An O atom (neighbours Ga at 1.86 Å (which has 4 O), Ga at 2.02 Å (5 O), In at 2.12 Å (6 O), In at 2.18 Å (6 O)) in amorphous multicomponent oxide with In, Ga and Zn cations in a mole ratio of 3:2:1 (pristine structure from quench run 5) was studied in r2SCAN (remark: not checked against measurements; a learned potential made the glass), where its initial-state O 1s binding-energy shift (relative to its element's mean in the defect-free film) equals 0.30 eV.

Within r2SCAN, an O atom (bonded to 3 Ga; 2.99 Å from the defect) at an O vacancy (charge 0; the missing O was bonded to 2 Ga and 1 Zn; nearest metals Ga at 1.4 Å, Ga at 1.7 Å, Zn at 2.1 Å, Ga at 3.5 Å and Ga at 3.8 Å) in amorphous GaZnO_x (Ga/Zn = 2/1) (remark: not checked against measurements; a learned potential made the glass; with the core hole its sign may differ) is found to have an initial-state O 1s binding-energy shift (relative to its element's mean in the defect-free film) of -0.20 eV and an initial-state O 1s binding-energy shift (relative to the same atom without the defect) of -0.08 eV.

An O atom (bonded to 1 In and 2 Ga; 3.66 Å from the defect) at interstitial H (charge -1; as H on metal; nearest metals Ga at 1.6 Å, Ga at 1.8 Å, Zn at 2.8 Å, Ga at 3.1 Å and In at 3.2 Å) in amorphous multicomponent oxide with In, Ga and Zn cations in a mole ratio of 1:4:1 was studied in r2SCAN (remark: not checked against measurements; a learned potential made the glass; usually not the lowest form at this charge; without the cell's charged background, about 0.2 eV higher per unit of positive charge; with the core hole its sign may differ), where its initial-state O 1s binding-energy shift (relative to its element's mean in the defect-free film) equals -0.08 eV and its initial-state O 1s binding-energy shift (relative to the same atom without the defect) equals -0.02 eV.

An O atom (bonded to 2 In and 2 Ga; 3.22 Å from the defect) at an O vacancy (charge 0; the missing O was bonded to 3 Ga; nearest metals Ga at 1.5 Å, In at 2.2 Å, Ga at 2.8 Å, Ga at 2.9 Å and Ga at 3.4 Å) in amorphous InGaO_x (In/Ga = 1/2) was studied in r2SCAN (remark: not checked against measurements; a learned potential made the glass; with the core hole its sign may differ), where its initial-state O 1s binding-energy shift (relative to its element's mean in the defect-free film) equals 0.08 eV and its initial-state O 1s binding-energy shift (relative to the same atom without the defect) equals -0.25 eV.

An O atom (neighbours In at 2.05 Å (which has 5 O), In at 2.08 Å (5 O), In at 2.13 Å (6 O); 2.53 Å from the defect) at an O vacancy with one H 2.7 Å away (charge -1; as H on metal; the missing O was bonded to 1 Ga and 2 Zn; the metals nearest to the vacant site are Ga at 1.4 Å, Zn at 1.8 Å, Ga at 2.9 Å, Zn at 3.4 Å and Ga at 3.7 Å) in amorphous InGaZnO₄ with a low mass density of 5.53 g cm⁻³ was studied in r2SCAN (remark: not checked against measurements; a learned potential made the glass; metals trap two of the electrons, and in HSE06 such forms are almost never as stable as charge +1; without the cell's charged background, about 0.2 eV higher per unit of positive charge; with the core hole its sign may differ), where its initial-state O 1s binding-energy shift (relative to its element's mean in the defect-free film) equals -0.38 eV and its initial-state O 1s binding-energy shift (relative to the same atom without the defect) equals -0.94 eV.

Within r2SCAN, an O atom (bonded to 2 In and 1 Zn; 3.98 Å from the defect) at an O vacancy with one H 2.2 Å away (charge -1; as H on metal; the missing O was bonded to 2 In and 1 Zn; the metals nearest to the vacant site are Zn at 1.7 Å, In at 1.7 Å, In at 1.9 Å, Zn at 3.1 Å and Zn at 3.5 Å) in amorphous InZnO_x (In/Zn = 1/1) (remark: not checked against measurements; a learned potential made the glass; it may ionize in a larger cell; metals trap two of the electrons, and in HSE06 such forms are almost never as stable as charge +1; without the cell's charged background, about 0.2 eV higher per unit of positive charge; with the core hole its sign may differ) is found to have an initial-state O 1s binding-energy shift (relative to its element's mean in the defect-free film) of -0.53 eV and an initial-state O 1s binding-energy shift (relative to the same atom without the defect) of -0.18 eV.

An O atom (bonded to 1 Ga and 2 Zn; 2.82 Å from the defect) at interstitial H (charge -1; as H on metal; nearest metals Zn at 1.6 Å, Zn at 2.2 Å, Zn at 2.4 Å, Zn at 2.8 Å and Ga at 2.8 Å) in amorphous GaZnO_x (Ga/Zn = 1/1) was studied in r2SCAN (remark: not checked against measurements; a learned potential made the glass; usually not the lowest form at this charge; includes a lasting rearrangement of the glass; without the cell's charged background, about 0.2 eV higher per unit of positive charge; with the core hole its sign may differ), where its initial-state O 1s binding-energy shift (relative to its element's mean in the defect-free film) equals 0.05 eV and its initial-state O 1s binding-energy shift (relative to the same atom without the defect) equals 0.06 eV.

Within r2SCAN, an O atom (bonded to 4 In; 3.35 Å from the defect) (the lower in shift of 2 such) at an O vacancy with one H 3.7 Å away (charge -1; as H on metal; the missing O was bonded to 3 In; the metals nearest to the vacant site are In at 1.9 Å, In at 2.0 Å, In at 2.4 Å, In at 2.7 Å and Zn at 4.0 Å) in amorphous InZnO_x (In/Zn = 5/1) (remark: not checked against measurements; a learned potential made the glass; the structure isn't a minimum in HSE06; it may ionize in a larger cell; metals trap two of the electrons, and in HSE06 such forms are almost never as stable as charge +1; without the cell's charged background, about 0.2 eV higher per unit of positive charge; with the core hole its sign may differ) is found to have an initial-state O 1s binding-energy shift (relative to its element's mean in the defect-free film) of 0.22 eV and an initial-state O 1s binding-energy shift (relative to the same atom without the defect) of 0.10 eV.

An O atom (of a hydroxyl; neighbours Zn at 2.03 Å (which has 4 O), In at 2.17 Å (6 O), In at 2.40 Å (6 O); H at 1.000 Å; 1.0 Å from the defect) at two interstitial H from a split H2 (charge 0; as one H on metal and a hydroxyl; the metals nearest to either H are Zn at 1.6 Å, Zn at 2.4 Å, In at 2.5 Å, Zn at 2.6 Å and In at 2.7 Å) in amorphous InZnO_x (In/Zn = 2/1) was studied in r2SCAN (remark: not checked against measurements; a learned potential made the glass; with the core hole its sign may differ), where its initial-state O 1s binding-energy shift (relative to its element's mean in the defect-free film) equals 1.10 eV and its initial-state O 1s binding-energy shift (relative to the same atom without the defect) equals 1.32 eV.

An O atom (bonded to 2 Ga; 3.69 Å from the defect) at interstitial H (charge +1; as a hydroxyl; nearest metals Ga at 2.3 Å, Ga at 2.5 Å, Ga at 2.5 Å, Ga at 2.7 Å and Ga at 3.2 Å) in amorphous InGaO_x (In/Ga = 1/5) was studied in r2SCAN (remark: not checked against measurements; a learned potential made the glass; without the cell's charged background, about 0.2 eV higher per unit of positive charge; with the core hole its sign may differ), where its initial-state O 1s binding-energy shift (relative to its element's mean in the defect-free film) equals -0.57 eV and its initial-state O 1s binding-energy shift (relative to the same atom without the defect) equals 0.22 eV.

Within r2SCAN, an O atom (bonded to 2 Ga and 1 Zn; 3.71 Å from the defect) at interstitial H (charge +1; as a hydroxyl; nearest metals Ga at 2.3 Å, Zn at 2.3 Å, Ga at 2.6 Å, Ga at 2.7 Å and Ga at 2.8 Å) in amorphous GaZnO_x (Ga/Zn = 5/1) (remark: not checked against measurements; a learned potential made the glass; includes a lasting rearrangement of the glass; without the cell's charged background, about 0.2 eV higher per unit of positive charge; with the core hole its sign may differ) is found to have an initial-state O 1s binding-energy shift (relative to its element's mean in the defect-free film) of 0.13 eV and an initial-state O 1s binding-energy shift (relative to the same atom without the defect) of 0.51 eV.

Within r2SCAN, an O atom (bonded to 3 In; 2.91 Å from the defect) at an O vacancy (charge +2; the missing O was bonded to 2 In and 2 Zn; nearest metals Zn at 2.1 Å, In at 2.2 Å, In at 2.6 Å, Zn at 2.8 Å and Zn at 3.1 Å) in amorphous multicomponent oxide with In, Ga and Zn cations in a mole ratio of 5:1:6 (remark: not checked against measurements; a learned potential made the glass; without the cell's charged background, about 0.2 eV higher per unit of positive charge; with the core hole its sign may differ) is found to have an initial-state O 1s binding-energy shift (relative to its element's mean in the defect-free film) of 0.16 eV and an initial-state O 1s binding-energy shift (relative to the same atom without the defect) of 0.43 eV.

Within r2SCAN, an O atom (bonded to 1 In and 2 Ga; 3.23 Å from the defect) at interstitial H (charge -1; as a hydroxyl; nearest metals In at 2.6 Å, In at 2.6 Å, In at 2.6 Å, Ga at 2.8 Å and In at 2.9 Å) in amorphous InGaO_x (In/Ga = 2/1) (remark: not checked against measurements; a learned potential made the glass; it may ionize in a larger cell; metals trap two of the electrons, and in HSE06 such forms are almost never as stable as charge +1; without the cell's charged background, about 0.2 eV higher per unit of positive charge; with the core hole its sign may differ) is found to have an initial-state O 1s binding-energy shift (relative to its element's mean in the defect-free film) of -0.33 eV and an initial-state O 1s binding-energy shift (relative to the same atom without the defect) of -0.26 eV.

Within r2SCAN, an O atom (bonded to 3 In and 1 Zn; 3.27 Å from the defect) at an O vacancy (charge 0; the missing O was bonded to 2 In and 2 Zn; nearest metals Zn at 1.4 Å, In at 1.8 Å, Zn at 1.9 Å, In at 2.5 Å and In at 3.5 Å) in amorphous In-Ga-Zn oxide (In:Ga:Zn = 2:1:3) (remark: not checked against measurements; a learned potential made the glass; with the core hole its sign may differ) is found to have an initial-state O 1s binding-energy shift (relative to its element's mean in the defect-free film) of 0.54 eV and an initial-state O 1s binding-energy shift (relative to the same atom without the defect) of -0.19 eV.

Within r2SCAN, an O atom (bonded to 1 Ga and 3 Zn; 3.51 Å from the defect) at interstitial H (charge -1; as a hydroxyl; nearest metals Ga at 2.4 Å, Zn at 2.6 Å, Zn at 2.7 Å, Zn at 2.8 Å and Zn at 2.8 Å) in amorphous GaZnO_x (Ga/Zn = 1/5) (remark: not checked against measurements; a learned potential made the glass; metals trap two of the electrons, and in HSE06 such forms are almost never as stable as charge +1; includes a lasting rearrangement of the glass; without the cell's charged background, about 0.2 eV higher per unit of positive charge; with the core hole its sign may differ) is found to have an initial-state O 1s binding-energy shift (relative to its element's mean in the defect-free film) of 0.42 eV and an initial-state O 1s binding-energy shift (relative to the same atom without the defect) of -0.01 eV.

Within r2SCAN, an O atom (bonded to 1 In and 2 Ga; to 2 In and 2 Ga without the defect; 3.60 Å from the defect) at an O vacancy holding one H (charge +1; as H on metal; the missing O was bonded to 2 In and 2 Zn; nearest metals Zn at 1.7 Å, Zn at 1.8 Å, In at 2.5 Å, In at 2.7 Å and Zn at 3.6 Å) in amorphous multicomponent oxide with In, Ga and Zn cations in a mole ratio of 3:1:1 (remark: not checked against measurements; a learned potential made the glass; without the cell's charged background, about 0.2 eV higher per unit of positive charge; with the core hole its sign may differ) is found to have an initial-state O 1s binding-energy shift (relative to its element's mean in the defect-free film) of 0.56 eV and an initial-state O 1s binding-energy shift (relative to the same atom without the defect) of 0.00 eV.

Within r2SCAN, an O atom (bonded to 1 In and 2 Ga; 2.60 Å from the defect) at an O vacancy with one H 3.7 Å away (charge -1; as H on metal; the missing O was bonded to 1 In, 1 Ga and 2 Zn; the metals nearest to the vacant site are Zn at 1.6 Å, In at 2.0 Å, In at 2.2 Å, Zn at 2.3 Å and Ga at 3.0 Å) in amorphous multicomponent oxide with In, Ga and Zn cations in a mole ratio of 4:2:3 (remark: not checked against measurements; a learned potential made the glass; it may ionize in a larger cell; metals trap two of the electrons, and in HSE06 such forms are almost never as stable as charge +1; without the cell's charged background, about 0.2 eV higher per unit of positive charge; with the core hole its sign may differ) is found to have an initial-state O 1s binding-energy shift (relative to its element's mean in the defect-free film) of 0.24 eV and an initial-state O 1s binding-energy shift (relative to the same atom without the defect) of -0.17 eV.

Within r2SCAN, an O atom (bonded to 1 In, 1 Ga and 1 Zn; 3.77 Å from the defect) at an O vacancy (charge +2; the missing O was bonded to 2 In, 1 Ga and 1 Zn; nearest metals In at 2.3 Å, Zn at 2.3 Å, In at 2.9 Å, Ga at 2.9 Å and Ga at 3.4 Å) in amorphous In-Ga-Zn oxide (In:Ga:Zn = 2:3:1) (remark: not checked against measurements; a learned potential made the glass; without the cell's charged background, about 0.2 eV higher per unit of positive charge; with the core hole its sign may differ) is found to have an initial-state O 1s binding-energy shift (relative to its element's mean in the defect-free film) of -0.22 eV and an initial-state O 1s binding-energy shift (relative to the same atom without the defect) of 0.20 eV.

An O atom (bonded to 1 In and 3 Zn; 3.51 Å from the defect) at interstitial H (charge +1; as a hydroxyl; nearest metals Zn at 2.4 Å, In at 2.5 Å, Zn at 2.7 Å, In at 2.8 Å and Ga at 2.8 Å) in amorphous multicomponent oxide with In, Ga and Zn cations in a mole ratio of 3:1:2 was studied in r2SCAN (remark: not checked against measurements; a learned potential made the glass; without the cell's charged background, about 0.2 eV higher per unit of positive charge; with the core hole its sign may differ), where its initial-state O 1s binding-energy shift (relative to its element's mean in the defect-free film) equals -0.37 eV and its initial-state O 1s binding-energy shift (relative to the same atom without the defect) equals 0.15 eV.

An O atom (of a hydroxyl; neighbours Ga at 1.96 Å (which has 5 O), Ga at 1.97 Å (6 O), Ga at 2.33 Å (5 O); H at 0.966 Å; 0.97 Å from the defect) at interstitial H (charge -1; as a hydroxyl; nearest metals Ga at 2.5 Å, Ga at 2.6 Å, Ga at 2.9 Å, Ga at 3.2 Å and Ga at 3.2 Å) in amorphous Ga2O3 was studied in r2SCAN (remark: not checked against measurements; a learned potential made the glass; it may ionize in a larger cell; metals trap two of the electrons; without the cell's charged background, about 0.2 eV higher per unit of positive charge; with the core hole its sign may differ), where its initial-state O 1s binding-energy shift (relative to its element's mean in the defect-free film) equals 0.43 eV and its initial-state O 1s binding-energy shift (relative to the same atom without the defect) equals 0.72 eV.

An O atom (bonded to 2 In and 1 Zn; 3.06 Å from the defect) at an O vacancy with one H 2.5 Å away (charge -1; as H on metal; the missing O was bonded to 3 In and 1 Zn; the metals nearest to the vacant site are In at 1.6 Å, In at 1.8 Å, Zn at 2.7 Å, In at 2.7 Å and In at 3.3 Å) in amorphous multicomponent oxide with In, Ga and Zn cations in a mole ratio of 5:1:3 was studied in r2SCAN (remark: not checked against measurements; a learned potential made the glass; metals trap two of the electrons, and in HSE06 such forms are almost never as stable as charge +1; without the cell's charged background, about 0.2 eV higher per unit of positive charge; with the core hole its sign may differ), where its initial-state O 1s binding-energy shift (relative to its element's mean in the defect-free film) equals -0.17 eV and its initial-state O 1s binding-energy shift (relative to the same atom without the defect) equals 0.05 eV.

Within r2SCAN, an O atom (bonded to 1 In and 2 Ga; 2.64 Å from the defect) at an O vacancy (charge +2; the missing O was bonded to 2 In, 1 Ga and 1 Zn; nearest metals Ga at 1.6 Å, Zn at 1.9 Å, In at 2.5 Å, In at 2.7 Å and In at 3.3 Å) in amorphous multicomponent oxide with In, Ga and Zn cations in a mole ratio of 2:1:2 (remark: not checked against measurements; a learned potential made the glass; includes a lasting rearrangement of the glass; without the cell's charged background, about 0.2 eV higher per unit of positive charge; with the core hole its sign may differ) is found to have an initial-state O 1s binding-energy shift (relative to its element's mean in the defect-free film) of 0.31 eV and an initial-state O 1s binding-energy shift (relative to the same atom without the defect) of 0.24 eV.

Within r2SCAN, an O atom (bonded to 3 Ga; 2.82 Å from the defect) at an O vacancy (charge 0; the missing O was bonded to 1 In and 3 Ga; nearest metals Ga at 1.4 Å, In at 2.0 Å, Ga at 2.3 Å, Ga at 2.6 Å and Ga at 3.5 Å) in amorphous multicomponent oxide with In, Ga and Zn cations in a mole ratio of 1:2:1 (remark: not checked against measurements; a learned potential made the glass; with the core hole its sign may differ) is found to have an initial-state O 1s binding-energy shift (relative to its element's mean in the defect-free film) of 0.52 eV and an initial-state O 1s binding-energy shift (relative to the same atom without the defect) of 0.20 eV.

Within r2SCAN, an O atom (bonded to 4 Zn; 2.91 Å from the defect) at an O vacancy holding two H (charge 0; as two H on metals; the missing O was bonded to 1 In and 3 Zn; nearest metals Zn at 1.8 Å, In at 1.8 Å, Zn at 2.2 Å, Zn at 2.7 Å and In at 3.2 Å) in amorphous In-Zn oxide (In:Zn = 1:2) (remark: not checked against measurements; a learned potential made the glass; with the core hole its sign may differ) is found to have an initial-state O 1s binding-energy shift (relative to its element's mean in the defect-free film) of -0.09 eV and an initial-state O 1s binding-energy shift (relative to the same atom without the defect) of -0.28 eV.

An O atom (bonded to 3 In; 2.57 Å from the defect) at interstitial H (charge -1; as H on metal; nearest metals In at 1.9 Å, In at 2.0 Å, In at 2.8 Å, In at 3.0 Å and In at 3.3 Å) in amorphous form of In₂O₃ was studied in r2SCAN (remark: not checked against measurements; a learned potential made the glass; usually not the lowest form at this charge; without the cell's charged background, about 0.2 eV higher per unit of positive charge; with the core hole its sign may differ), where its initial-state O 1s binding-energy shift (relative to its element's mean in the defect-free film) equals -0.37 eV and its initial-state O 1s binding-energy shift (relative to the same atom without the defect) equals 0.04 eV.

An O atom (bonded to 1 In and 2 Ga; to 2 In and 2 Ga without the defect; 3.04 Å from the defect) at an O vacancy holding two H (charge 0; as two H on metals; the missing O was bonded to 3 In and 1 Zn; nearest metals In at 2.2 Å, Zn at 2.2 Å, In at 2.3 Å, In at 2.5 Å and Ga at 3.2 Å) in amorphous In-Ga-Zn oxide (In:Ga:Zn = 4:1:1) was studied in r2SCAN (remark: not checked against measurements; a learned potential made the glass; with the core hole its sign may differ), where its initial-state O 1s binding-energy shift (relative to its element's mean in the defect-free film) equals -0.26 eV and its initial-state O 1s binding-energy shift (relative to the same atom without the defect) equals -0.10 eV.

Within r2SCAN, an O atom (bonded to 2 In and 1 Ga; 3.59 Å from the defect) at an O vacancy (charge +2; the missing O was bonded to 1 In and 2 Ga; nearest metals Ga at 1.9 Å, Ga at 2.1 Å, In at 2.4 Å, In at 3.4 Å and In at 3.6 Å) in amorphous InGaO_x (In/Ga = 1/1) (remark: not checked against measurements; a learned potential made the glass; without the cell's charged background, about 0.2 eV higher per unit of positive charge; with the core hole its sign may differ) is found to have an initial-state O 1s binding-energy shift (relative to its element's mean in the defect-free film) of -0.38 eV and an initial-state O 1s binding-energy shift (relative to the same atom without the defect) of 0.02 eV.

Within r2SCAN, an O atom (bonded to 4 Zn; 3.07 Å from the defect) at an O vacancy holding one H (charge +1; as H on metal; the missing O was bonded to 1 In and 3 Zn; nearest metals In at 2.0 Å, Zn at 2.1 Å, Zn at 2.3 Å, Zn at 3.1 Å and Zn at 3.2 Å) in amorphous InZnO_x (In/Zn = 1/5) (remark: not checked against measurements; a learned potential made the glass; without the cell's charged background, about 0.2 eV higher per unit of positive charge; with the core hole its sign may differ) is found to have an initial-state O 1s binding-energy shift (relative to its element's mean in the defect-free film) of 0.44 eV and an initial-state O 1s binding-energy shift (relative to the same atom without the defect) of -0.14 eV.

An O atom (bonded to 1 In and 3 Zn; 3.63 Å from the defect) at an O vacancy (charge 0; the missing O was bonded to 1 In, 1 Ga and 2 Zn; nearest metals Zn at 1.8 Å, In at 1.9 Å, Zn at 1.9 Å, Ga at 2.5 Å and Zn at 3.4 Å) in amorphous multicomponent oxide with In, Ga and Zn cations in a mole ratio of 1:1:2 was studied in r2SCAN (remark: not checked against measurements; a learned potential made the glass; with the core hole its sign may differ), where its initial-state O 1s binding-energy shift (relative to its element's mean in the defect-free film) equals -0.31 eV and its initial-state O 1s binding-energy shift (relative to the same atom without the defect) equals -0.03 eV.

Within r2SCAN, an O atom (bonded to 4 Zn; 2.93 Å from the defect) at an O vacancy (charge +2; the missing O was bonded to 1 Ga and 3 Zn; nearest metals Zn at 2.3 Å, Zn at 2.4 Å, Zn at 2.7 Å, Ga at 3.0 Å and Ga at 3.5 Å) in amorphous GaZnO_x (Ga/Zn = 1/2) (remark: not checked against measurements; a learned potential made the glass; without the cell's charged background, about 0.2 eV higher per unit of positive charge; with the core hole its sign may differ) is found to have an initial-state O 1s binding-energy shift (relative to its element's mean in the defect-free film) of 0.17 eV and an initial-state O 1s binding-energy shift (relative to the same atom without the defect) of 0.40 eV.

Within r2SCAN, an O atom (of a hydroxyl; neighbours Zn at 1.94 Å (which has 5 O), In at 2.19 Å (4 O), Ga at 2.32 Å (5 O); H at 0.988 Å; 0.99 Å from the defect) at interstitial H (charge -1; as a hydroxyl; nearest metals Zn at 2.4 Å, Zn at 2.4 Å, Ga at 2.6 Å, In at 2.7 Å and Ga at 3.0 Å) in amorphous multicomponent oxide with In, Ga and Zn cations in a mole ratio of 1:3:6 (remark: not checked against measurements; a learned potential made the glass; metals trap two of the electrons, and in HSE06 such forms are almost never as stable as charge +1; includes a lasting rearrangement of the glass; without the cell's charged background, about 0.2 eV higher per unit of positive charge; with the core hole its sign may differ) is found to have an initial-state O 1s binding-energy shift (relative to its element's mean in the defect-free film) of -0.09 eV and an initial-state O 1s binding-energy shift (relative to the same atom without the defect) of 0.28 eV.

Within r2SCAN, an O atom (neighbours In at 2.12 Å (which has 5 O), In at 2.12 Å (4 O), In at 2.16 Å (5 O); 2.52 Å from the defect) at an O vacancy holding one H (charge +1; as H on metal; the missing O was bonded to 4 In; nearest metals In at 2.1 Å, In at 2.1 Å, In at 2.5 Å, In at 2.9 Å and Zn at 3.7 Å) in amorphous multicomponent oxide with In, Ga and Zn cations in a mole ratio of 10:1:1 (remark: not checked against measurements; a learned potential made the glass; without the cell's charged background, about 0.2 eV higher per unit of positive charge; with the core hole its sign may differ) is found to have an initial-state O 1s binding-energy shift (relative to its element's mean in the defect-free film) of 0.37 eV and an initial-state O 1s binding-energy shift (relative to the same atom without the defect) of 0.23 eV.